First-principles data

hexagonal Ru3Mo2W in P-6m2, (11-20) surface plane, film thickness 5.5 Å by DFT (r2SCAN) → average nearest-neighbor distance 2.572 Å, distance between the top and bottom atomic planes of the slab 3.792 Å, shortest nearest-neighbor distance 2.552 Å
tetragonal Sn2Cu2PtNiSc2 in P-4m2 by DFT (r2SCAN) (remark: doubtful: the cell and its end members may not have kept one structure) → energy relative to the composition-weighted average of ScPtCuSn and ScNiCuSn in their F-43m forms 1.620 meV/atom
hexagonal Co3Ir3MoW in P-6m2, neutral Ir vacancy defect (VIr), 24-site supercell by DFT (PBEsol) → DOS near EF (about ±0.4 eV) 0.830 states/eV per atom, spin polarisation near the Fermi level 0.26 %, maximum site-projected spin moment 0.608 μ_B
Fe3AlSi2 in P4/mmm, (110) surface, 5.8 Å film by DFT (PBEsol) → work function 4.95 eV
orthorhombic AlPd5Mg2 in Pbam, (100) surface plane, film thickness 13.5 Å by hybrid DFT (HSE06) → work function 4.04 eV
Fe2Sn13 in P-1 by DFT (PBEsol) → E_form 0.02 eV/atom
InSb5Se4Te5, neutral Sb antisite on the Se site (SbSe) (site 1 of 4) in a sheet, 30-site supercell by hybrid DFT (HSE06) → theoretical maximum gap around the Fermi energy 0.889 eV, theoretical gap between the highest occupied and lowest unoccupied levels 0.000 eV
monoclinic AgGeAsO5 in C2/c, neutral Ge vacancy defect (VGe), 32-site supercell by hybrid DFT (HSE06) → theoretical gap between the highest occupied and lowest unoccupied levels 1.522 eV, total spin moment per cell 0.000 μ_B, maximum site-projected spin moment 0.505 μ_B